| Crystal | Space group | Case | Method | Remark | Result |
|---|---|---|---|---|---|
| β-Si3N4 | P63/m, #176 | silver interstitial, charge -2, spin 1/2, about Cs symmetry, nucleus: N with 3 Si at 1.69 to 1.83 Å, 1.83 Å from the atom with the most spin, mean of 2 alike | r2SCAN on HSE06 geometries | this charge is never the stable one | C_Q(¹⁴N) -1.99 MHz; local spin population from Voronoi analysis 0.032 electrons |
| m-ZrO2 | - | nitrogen–scandium defect pair (N_O–Sc_Zr), charge -1, spin 1/2, on the O site with 4 Zr at a mean 2.21 Å, about C1 symmetry, nucleus: N with 3 Zr at 2.15 to 2.21 Å and 1 Sc at 2.56 Å, part of the defect and with the most spin | DD-PBE0 on HSE06 geometries | this charge is never the stable one | isotropic hyperfine parameter A_iso of ¹⁴N 14.5 MHz; axial part b of the ¹⁴N hyperfine interaction (A∥ = a_iso + 2b) 35.3 MHz; C_Q(¹⁴N) 6.11 MHz; local spin population from Voronoi analysis 0.798 electrons |
| a free-standing (111) film of 10 cation layers cut from polar orthorhombic (Pca21) Hf0.5Zr0.5O2 | - | polar axis c, Hf and Zr in alternate planes, with 1 × (OH⁻ added on the positive face and H⁺ added on the negative face) per 45 Å² cell | LDA on r2SCAN+rVV10 geometries | not checked against measurements; sensitive to the arrangement of H | vacuum level of the positively polarized surface relative to the negatively polarized surface 0.83 eV |
| CH2CH* → CH2* + CH* on D0₂₃ ZrAl3(110) (Al-terminated) | - | - | harmonic transition-state theory on RPBE//rev-vdW-DF2 | - | log10 k_fwd (s⁻¹) at 200 °C -1.3; log10 k_fwd (s⁻¹) at 300 °C 1.1; log10 k_fwd (s⁻¹) at 400 °C 2.9; log10(k_rev/s⁻¹) at 300 °C, per site at unit coverages -2.3 |